First-principles data

crystal  symmetry  case  functional  remark  result
Pb4HgS5  R-3m, no. 166  -  GGA-PBEsol  doubtful: the cell is unstable against strain in DFT  elastic constant C11 51.41 GPa; elastic constant C12 91.29 GPa; elastic constant C13 50.44 GPa; elastic constant C33 86.83 GPa; elastic constant C44 -30.93 GPa
CaScCu2Pb2  P-3m1, no. 164  +1.5% biaxial strain parallel to (0001)  r²SCAN  -  density of states within about 0.2 eV of the Fermi level 0.427 states/eV per atom; mean in-plane stress, positive in tension 1.303 GPa